Calculated properties

Q: What does hybrid DFT (HSE06) give for Ga vacancy near the pseudomorphic Al0.5Ga0.5N/GaN(0001) interface (3.6-Å depth in GaN relative to interface 1, (0001) (Ga-polar) GaN face adjoining Al0.5Ga0.5N, bonded to 4 N atoms) (remark: one site in one model; a metastable level; a broken-symmetry spin state; this method missed its lab check)?
A: The vertical level above valence band of GaN (charge +1 to 0) is 1.07 eV, the relaxation energy after the vertical transition (charge +1 to 0) is 0.37 eV, the vertical level above valence band of GaN (charge 0 to +1) is 0.22 eV, the relaxation energy after the vertical transition (charge 0 to +1) is 0.48 eV and the mass-weighted displacement ΔQ between the charge states (+1/0) is 1.8 amu^½ Å.

Task: estimate the hybrid DFT (HSE06) result for a near-interface V_Ga for SiO2 on polar-face GaN (6.0-Å depth in GaN relative to interface 1, (0001) (Ga-polar) GaN face adjoining SiO2, bonded to 4 N atoms) (remark: one site in one model; a metastable level; the defect moves or rebonds away from this site; this method missed its lab check; includes rebonding).
Answer: vertical level above valence band of GaN (charge 0 to +1) 0.37 eV, relaxation energy after the vertical transition (charge 0 to +1) 0.66 eV and mass-weighted displacement ΔQ between the charge states (+1/0) 11.0 amu^½ Å